DFT results

Crystal; Symmetry; Case; Method; Remark; Result
Si(001)/SiO₂ interface, model 3; -; Si dangling bond (backed by three Si, a centre of the Pb family) with added CH3 near the interface, distance from interface 1 into the Si: 0.9 Å; DFT-HSE06; "one site in one model; the site was built around H, so may be tight; a lower structure may be missing; its depth differs with its charge; not checked against measurements"; "passivation reaction energy (negative if exothermic) exchanging atoms with graphite and H2 molecules (Fermi level at mid-gap of Si) -1.83 eV; passivation reaction energy ΔEr (products minus reactants, CH₄ source, 1/2 H₂ by-product, EF at mid-gap of Si) -0.46 eV"
α-cristobalite SiO₂(101) bearing 4.9 F per nm², subsequently dosed with 0.6 HF per nm²; -; recoil ejection of SiF(OH) from the surface, SiF(OH) launched outward along the surface normal with 17.18 eV, all its atoms at one velocity, 2 Si-O surface bonds, Si 1.47 Å below the highest atom, 1.63 nm² cell at 0 K, single run, the outgoing fragment being the kicked atoms with any ligands still hanging on, minus any that broke away; r2SCAN molecular dynamics; -; "normal kinetic energy of the departing fragment at 7.5 fs 14.38 eV; normal kinetic energy of the departing fragment at 16.77 fs 9.27 eV; normal kinetic energy of the departing fragment at 26.88 fs 4.94 eV; normal kinetic energy of the departing fragment at 44.05 fs 1.26 eV; normal kinetic energy of the departing fragment at 74.57 fs 0.45 eV"
amorphous indium gallium zinc oxide with an atomic ratio of In:Ga:Zn = 1:2:1; -; "O atom (bonded to 1 Ga and 2 Zn; 2.69 Å from the defect) at an O vacancy holding two H (charge 0; as two H on metals; the missing O was bonded to 1 In, 1 Ga and 1 Zn; nearest metals Zn at 1.8 Å, Ga at 2.1 Å, In at 2.6 Å, Ga at 3.1 Å and Ga at 3.2 Å)"; DFT-r2SCAN; "not checked against measurements; a learned potential made the glass; with the core hole its sign may differ"; "initial-state O 1s core-level binding energy shift relative to the O average in the defect-free film -0.24 eV; defect-induced initial-state shift in the O 1s binding energy of the same atom 0.13 eV"
amorphous indium gallium zinc oxide with an atomic ratio of In:Ga:Zn = 3:1:1; -; "Ga atom (bonded to 4 O; 3.89 Å from the defect) at an O vacancy (charge +2; the missing O was bonded to 2 In and 1 Ga; nearest metals Ga at 2.1 Å, In at 2.2 Å, In at 2.3 Å, In at 3.1 Å and Zn at 3.4 Å)"; DFT-r2SCAN; "not checked against measurements; a learned potential made the glass; without the cell's charged background, about 0.2 eV higher per unit of positive charge; with the core hole its sign may differ"; "initial-state Ga 1s core-level binding energy shift relative to the Ga average in the defect-free film 0.08 eV; defect-induced initial-state shift in the Ga 1s binding energy of the same atom 0.12 eV"
bare (101̄0)-oriented AlN surface; -; ordered monolayer of the alcohol C4H10O (R-OH → RO* + H*, R = butyl, H* on a surface anion); r2SCAN+rVV10 on rev-vdW-DF2 geometries; this kind of calculation missed its lab check; grafting density σ with minimum energy per molecule (σ = 2.59, 3.24 or 4.32) 3.24 molecules/nm²
bare C54-phase TiSi₂(001); -; W atom (bonded to 5 Cl, and to 2 Si and 2 Ti of the surface) of intact adsorbed WCl5, surface coverage 0.64 nm⁻²; PBEsol ΔSCF on r2SCAN+rVV10 geometries; "its lab check passed, but had no case like this; the thin slab distorts; the surface is metastable, as it has a lower form; its calibration, in a metal, may not carry over; at best metastable, as a reacted form is lower; about the mean of a spin-split line; less sure for a transition metal in a compound"; W 4f7/2 core-level binding energy relative to EF (calibrated against one experimental peak) 31.70 eV
α-Al₂O₃; R3̄c; (C_O–C_O) defect complex, charge 0, spin 1, about C1 symmetry, nucleus: Al with 3 O at 1.77 to 1.83 Å and 2 C at 1.94 to 1.98 Å, 1.94 Å from the atom with the most spin; DD-PBE0 on HSE06 geometries; -; "²⁷Al CQ -10.7 MHz; site spin magnetisation (Voronoi-cell integration) 0.098 electrons"
the gas-phase protolysis SnH3Cl + H2 → SnH4 + HCl; -; -; r2SCAN-D4//ωB97X-D3(BJ); the same calculation in ωB97M-V missed its lab check on activation energies; enthalpic barrier at 298 K from infinitely separated reactants along the singlet reaction path 174.3 kJ/mol